First-principles data

At the HSE06 on r²SCAN geometries level, a Zn atom (bonded to 4 O at 1.95 to 2.10 Å) in amorphous InZnO_x (In/Zn = 1/5) (quenched, defect-free, sample ID 6) (remark: such values missed their lab check; a learned potential made the glass; the sign means little, as η is near 1) shows a quadrupole coupling C_Q of ⁶⁷Zn of 16.9 MHz.

At the r2SCAN meta-GGA level, a Zn atom (bonded to 4 O; 2.76 Å from the defect) at an O vacancy (charge +2; the missing O was bonded to 4 Zn; nearest metals Zn at 2.0 Å, Zn at 2.4 Å, Zn at 2.8 Å, Zn at 2.8 Å and Zn at 3.1 Å) in amorphous InZnO_x (In/Zn = 1/2) (remark: such values missed their lab check; a learned potential made the glass; includes a lasting rearrangement of the glass) shows a quadrupole coupling C_Q of ⁶⁷Zn of 24.7 MHz and a field-gradient asymmetry η of 0.58.

According to HSE06 on r²SCAN geometries, a Zn atom (bonded to 4 O; 3.46 Å from the defect) at an O vacancy (charge +2; the missing O was bonded to 1 Ga and 2 Zn; nearest metals Zn at 1.8 Å, Ga at 1.9 Å, Zn at 2.2 Å, Ga at 3.1 Å and Zn at 3.4 Å) in amorphous GaZnO_x (Ga/Zn = 1/2) (remark: such values missed their lab check; a learned potential made the glass; includes a lasting rearrangement of the glass; the sign means little, as η is near 1) has a quadrupole coupling C_Q of ⁶⁷Zn of -14.2 MHz.

At the r2SCAN meta-GGA level, a Zn atom (bonded to 4 O; 3.96 Å from the defect) at interstitial H (charge +1; as a hydroxyl; nearest metals Zn at 2.4 Å, Zn at 2.5 Å, Zn at 2.7 Å, In at 2.8 Å and Zn at 3.0 Å) in amorphous InZnO_x (In/Zn = 1/3) (remark: such values missed their lab check; a learned potential made the glass) shows a quadrupole coupling C_Q of ⁶⁷Zn of 17.6 MHz and a field-gradient asymmetry η of 0.51.

At the HSE06 on r²SCAN geometries level, a Zn atom (bonded to 4 O at 1.94 to 2.02 Å) (the lower in coupling of 2 such) in amorphous GaZnO_x (Ga/Zn = 1/5) (quenched, defect-free, sample ID 6) (remark: such values missed their lab check; a learned potential made the glass) shows a quadrupole coupling C_Q of ⁶⁷Zn of 10.6 MHz.

According to r2SCAN meta-GGA, a Zn atom (bonded to 5 O; 3.81 Å from the defect) at an O vacancy (charge 0; the missing O was bonded to 1 In, 1 Ga and 1 Zn; nearest metals Ga at 1.7 Å, Zn at 1.7 Å, In at 2.2 Å, In at 3.0 Å and Zn at 3.3 Å) in amorphous oxide with a metal composition of In:Ga:Zn = 2:1:3 (remark: such values missed their lab check; a learned potential made the glass) has a quadrupole coupling C_Q of ⁶⁷Zn of 6.9 MHz and a field-gradient asymmetry η of 0.58.

At the LAK on r²SCAN geometries level, a Zn atom (bonded to 4 O; to 5 O without the defect; 2.58 Å from the defect) at an O vacancy holding two H (charge +2; as one H on metal and a hydroxyl; the missing O was bonded to 2 In and 2 Zn; nearest metals Zn at 1.9 Å, In at 2.1 Å, Zn at 2.6 Å, In at 3.0 Å and In at 3.6 Å) in amorphous InZnO_x (In/Zn = 1/1) (remark: such values missed their lab check; a learned potential made the glass) shows a quadrupole coupling C_Q of ⁶⁷Zn of 18.8 MHz.

At the r2SCAN meta-GGA level, a Zn atom (bonded to 5 O at 1.93 to 2.45 Å) in amorphous oxide with a metal composition of In:Ga:Zn = 1:3:6 (quenched, defect-free, sample ID 8) (remark: such values missed their lab check; a learned potential made the glass) shows a quadrupole coupling C_Q of ⁶⁷Zn of 22.3 MHz and a field-gradient asymmetry η of 0.73.

According to r2SCAN meta-GGA, a Zn atom (bonded to 4 O; 3.92 Å from the defect) at an O vacancy holding one H (charge -1; as H on metal; the missing O was bonded to 1 Ga and 3 Zn; nearest metals Zn at 1.7 Å, Zn at 1.9 Å, Ga at 2.2 Å, Zn at 2.6 Å and Ga at 3.2 Å) in amorphous GaZnO_x (Ga/Zn = 1/1) (remark: such values missed their lab check; a learned potential made the glass; metals trap two of the electrons) has a quadrupole coupling C_Q of ⁶⁷Zn of 28.8 MHz and a field-gradient asymmetry η of 0.30.

According to r2SCAN meta-GGA, a Zn atom (bonded to 4 O; 2.76 Å from the defect) at interstitial H (charge -1; as a hydroxyl; nearest metals In at 2.4 Å, In at 2.6 Å, Zn at 2.6 Å, Zn at 2.8 Å and Ga at 2.9 Å) in non-crystalline InGaZnO4 formed by cooling at 270 kelvin per picosecond (remark: such values missed their lab check; a learned potential made the glass; it may ionize in a larger cell; metals trap two of the electrons, and in HSE06 such forms are almost never as stable as charge +1; includes a lasting rearrangement of the glass) has a quadrupole coupling C_Q of ⁶⁷Zn of -28.0 MHz and a field-gradient asymmetry η of 0.55.